Calculated properties

r2SCAN+rVV10//rev-vdW-DF2 gives NO adsorbed on a Ru(0001) slab already carrying 3.1 Me-amd per nm² (1.59 nm² cell, Me-amd: N,N'-dimethylacetamidinate) (remark: the same calculation in rev-vdW-DF2 missed its lab check on clean surfaces; the layer rearranges into a higher form than its reference, and a lower one may exist) an adsorption energy, with more negative values meaning stronger binding of -3.24 eV.

RPBE//rev-vdW-DF2 gives Si2H6* on NiSi2(111) (Si-terminated) with 8.7 Cl per nm² pre-adsorbed (in-plane cell area 1.15 nm²) (remark: the same calculation in rev-vdW-DF2 missed its lab check on clean surfaces; the surface itself rearranges) an adsorption energy, with more negative values meaning stronger binding of 0.15 eV and a weakening of adsorption relative to the clean surface (positive if weaker) of -0.05 eV.

r2SCAN+rVV10 predicts that CoCp2 adsorbed on chlorinated monoclinic HfO2(-111), with 2.3 terminal Cl and 6.9 bridging Cl per nm² (intact molecule, surface coverage 0.76 nm^-2) (remark: not checked against measurements; the gap nearly closes, so it's sensitive to the cell and method) has an Ead (negative values indicate attraction to the surface) of -0.70 eV.

r2SCAN+rVV10//rev-vdW-DF2 predicts that Cu(dmap)2 adsorbed on Al-terminated θ-CuAl2(001) precovered with 16.4 H per nm² (1.83 nm² cell, dmap: 1-dimethylamino-2-propoxide) (remark: the same calculation in rev-vdW-DF2 missed its lab check on clean surfaces; the surface itself rearranges; a bond is so stretched that an adsorbate may be little more than its pieces; the layer rearranges into a higher form than its reference, and a lower one may exist; an adsorbed state may be short-lived; it may split as it lands; may include a further rebuilding of the surface) has an adsorption energy, with more negative values meaning stronger binding of -4.36 eV and a weakening of adsorption relative to the clean surface (positive if weaker) of 0.70 eV.

RPBE//rev-vdW-DF2 gives SiH4(ads) on N(CH3)2-precovered Mo(110) with a N(CH3)2 areal density of 2.7 × 10^14 cm⁻² (in-plane cell area 1.12 nm²) (remark: the same calculation in rev-vdW-DF2 missed its lab check on clean surfaces; an adsorbed state may be short-lived; it may split as it lands) an adsorption energy, with more negative values meaning stronger binding of -1.82 eV.

vdW-DF2 predicts that adsorbed ethanol on the bare (100) surface of nickel (intact molecule, surface coverage 1.04 nm^-2) (remark: the same calculation in r2SCAN+rVV10 missed its lab check) has an Ead (negative values indicate attraction to the surface) of -0.55 eV.

ωB97M-V//r2SCAN+rVV10 gives MoO2Cl2 adsorbed on InP(100)-(2×2), ending in P dimers with one H each (intact molecule, surface coverage 0.72 nm^-2) (remark: not checked against measurements) an Ead (negative values indicate attraction to the surface) of -1.21 eV.

RPBE//rev-vdW-DF2 gives MoI4 adsorbed on Si-terminated tetragonal MoSi2(112) precovered with 6.5 CH3 per nm² (1.24 nm² cell) (remark: the same calculation in rev-vdW-DF2 missed its lab check on clean surfaces; the surface itself rearranges; the layer has a lower arrangement that the search missed; may include a further rebuilding of the surface) an adsorption energy, with more negative values meaning stronger binding of 0.18 eV.

r2SCAN+rVV10//rev-vdW-DF2 predicts that AlH3(N(CH3)3) adsorbed on Al-terminated RuAl(100) precovered with 1.9 chd per nm² (1.61 nm² cell, chd: 1,3-cyclohexadiene) (remark: the same calculation in rev-vdW-DF2 missed its lab check on clean surfaces) has an adsorption energy, with more negative values meaning stronger binding of -2.52 eV.

r2SCAN+rVV10//rev-vdW-DF2 gives SiH3CH3 adsorbed on Ni/Si-terminated NiSi(111) precovered with 1.9 (Cp) per nm² (1.54 nm² cell) (remark: the same calculation in rev-vdW-DF2 missed its lab check on clean surfaces; an adsorbed state may be short-lived) an adsorption energy, with more negative values meaning stronger binding of -0.34 eV.

HSE06-D3//r2SCAN+rVV10 gives phenol adsorbed on bare monoclinic ZrO2(-111) (intact molecule, surface coverage 0.75 nm^-2) (remark: at best metastable, as a reacted form is lower in r2SCAN+rVV10) an Ead (negative values indicate attraction to the surface) of -1.72 eV.

optB88-vdW//rev-vdW-DF2 predicts that SiCl4 adsorbed on Ru/Si-terminated CsCl-type RuSi(110) precovered with 16.5 Ru per nm² (in-plane cell area 0.97 nm²) (remark: the same calculation in rev-vdW-DF2 missed its lab check on clean surfaces; the program warned about an electronic state) has an adsorption energy, with more negative values meaning stronger binding of -0.75 eV.